Compound & Symmetry & Theory & Theoretical direct band gap [eV] \\
\hline
Be2LiNaF6 & C2/c & r²SCAN+rVV10 & 8.79 \\